DFT results

intermetallic YNi4Pt (Cmmm) by r²SCAN → permittivity at 633 nm (ε1) -6.7, permittivity at 633 nm (ε2) 23
sodium cerium indium sulfide (Na3Ce3InS8) (R-3m) by r2SCAN+rVV10 → volume 24.7 Å³ per atom